Compound & Symmetry & System & Functional & Remark & Result \\
\hline
zirconium manganese sulfide Zr2MnS4 & Fd-3m & spins alternating (001) planes & HSE & - & density of states N(E) averaged over approximately EF ± 0.4 eV 0.363 states/eV per atom; highest spin moment of any atom 4.274 μ_B \\
CsBiSSe & R3m & +1.6% biaxial strain in the (0001) plane & TASK & - & hole eff. mass (directional harmonic avg.) 1.142 m0 \\
barium strontium aluminum sulfide BaSrAl4S8 & C222 & - & PET-MAD-S 1.6 (machine-learned potential) & - & E_form -1.7 eV per atom \\
Li2RaTiSe4 & I-42m & - & GGA-PBEsol & - & hole eff. mass (directional harmonic avg.) 0.696 m0; Hill-averaged shear modulus GH 13.48 GPa; Young's modulus (Voigt–Reuss–Hill average) 35.87 GPa; second-order elastic constant C11 58.80 GPa; second-order elastic constant C12 30.23 GPa \\
iron gallium silicide Fe4Ga3Si & Im-3m & - & GGA-PBEsol & - & mean atomic volume 11 Å3/atom \\
strontium zirconium selenide Sr3Zr2Se7 & I4/mmm & on the lattice of Sr3Ru2Se7 & GAM & - & density of states N(E) averaged over approximately EF ± 0.4 eV 0.146 states/eV per atom \\
LaLuAl2O6 & P4/mmm & - & HSE & - & unit cell dimension a 5.263 Å; c-axis lattice parameter 3.707 Å; ρ 7.502 g cm⁻³; mean NN distance 2.009 Å \\
Mo4Fe & I4/m & - & PET-OMat-S (machine-learned potential) & - & bulk modulus 214 GPa \\
indium bismuth selenide InBiSe2 & C2/m & - & LDA & - & calculated band gap 0.0 eV \\
tin yttrium sulfide SnY4S7 & P-3m1 & at 1 GPa & r2SCAN+rVV10 & - & unit cell dimension a 3.998 Å; c-axis lattice parameter 21.32 Å; ρ 3.932 g cm⁻³; mean NN distance 2.706 Å; shortest S–neighbor distance in the first coordination shell 2.610 Å; maximum first-shell S–neighbour separation r_max 2.911 Å \\
intermetallic RuAl3Co2 & P3m1 & - & LDA & - & density of states N(E) averaged over approximately EF ± 0.2 eV 1.013 states/eV per atom; spin polarization P close to the Fermi level -24.16 %; highest spin moment of any atom 1.637 μ_B \\
Nb2W7 & P-3m1 & - & PET-OMat-S (machine-learned potential) & - & mean atomic volume 17 Å3/atom \\
Sc4SeO2 & R-3m & - & SevenNet-0 (machine-learned potential) & doubtful: it relaxed to a cell whose proportions differ from the given one's by over 8% & E_form -2.2 eV per atom \\
lithium lutetium sulfide LiLuS2 & R-3m & -1.5% biaxial strain in the (0001) plane & TM & - & electron effective mass 0.41 m0 \\
barium strontium tin oxide Ba2SrSn2O7 & I4/mmm & at 15 GPa & MS2 & - & electron effective mass 0.38 m0 \\
C7H7ClN2S & P-1 & at 2 GPa & LDA & doubtful & electron effective mass 2.42 m0 \\